DFT (r2SCAN) run on Ca2InIr2Zn3 (Cm, #8) finished: In 5p orbital occupancy per atom = 2.6, In 5p-band center vs. E_F (occupied states) = -2.96 eV
DFT (r2SCAN) run on ScRh4Ge6 (I-42m) finished: Sc 3d orbital occupancy per atom = 1.7, Sc 3d-band center vs. E_F (occupied states) = -2.65 eV, Rh 4d orbital occupancy per atom = 8.4, Rh 4d-band center vs. E_F (occupied states) = -3.73 eV, Ge 4s orbital occupancy per atom = 1.4, Ge 4s-band center vs. E_F (occupied states) = -9.36 eV
DFT (r2SCAN) run on MnPt2O6 (P-31m) finished: Mn 3d orbital occupancy per atom = 4.9, centre of gravity of the occupied Mn 3d states with respect to the top of the valence band = -3.77 eV, Pt 5d orbital occupancy per atom = 7.6, centre of gravity of the occupied Pt 5d states with respect to the top of the valence band = -4.20 eV, O 2p orbital occupancy per atom = 4.9, centre of gravity of the occupied O 2p states with respect to the top of the valence band = -4.20 eV
DFT (r2SCAN) run on CaGePtSi (Cmcm, #63) finished: Pt 5d orbital occupancy per atom = 9.0, Pt 5d-band center vs. E_F (occupied states) = -4.54 eV, Ge 4s orbital occupancy per atom = 1.5, Ge 4s-band center vs. E_F (occupied states) = -8.97 eV, Ge 4p orbital occupancy per atom = 3.2, Ge 4p-band center vs. E_F (occupied states) = -3.13 eV
r²SCAN+rVV10 run on Ag6BiBr12 (R-3, #148) finished: Ag 4d orbital occupancy per atom = 9.8, Ag 4d-band center vs. E_F (occupied states) = -3.03 eV, Bi 6s orbital occupancy per atom = 2.0, Bi 6s-band center vs. E_F (occupied states) = -9.91 eV, Bi 6p orbital occupancy per atom = 2.0, Br 4p orbital occupancy per atom = 5.4
r²SCAN+U run on GaMnO6Te (C2/c, #15) finished: Mn 3d orbital occupancy per atom = 4.8, centre of gravity of the occupied Mn 3d states with respect to the top of the valence band = -3.66 eV, Ga 4s orbital occupancy per atom = 0.5, centre of gravity of the occupied Ga 4s states with respect to the top of the valence band = -6.39 eV, Ga 4p orbital occupancy per atom = 0.7, centre of gravity of the occupied Ga 4p states with respect to the top of the valence band = -4.40 eV
r²SCAN+rVV10 run on Bi8Ca4Pd3 (P-4m2, #115) finished: Pd 4d orbital occupancy per atom = 9.4, Pd 4d-band center vs. E_F (occupied states) = -3.18 eV, Bi 6s orbital occupancy per atom = 1.9, Bi 6s-band center vs. E_F (occupied states) = -10.90 eV, Bi 6p orbital occupancy per atom = 3.6, Bi 6p-band center vs. E_F (occupied states) = -2.48 eV
DFT (r2SCAN) run on AlLi3Sb2 (Ibam, #72) finished: Al 3p orbital occupancy per atom = 2.1, Sb 5s orbital occupancy per atom = 1.6, centre of gravity of the occupied Sb 5s states with respect to the top of the valence band = -8.88 eV, Sb 5p orbital occupancy per atom = 4.2, centre of gravity of the occupied Sb 5p states with respect to the top of the valence band = -2.11 eV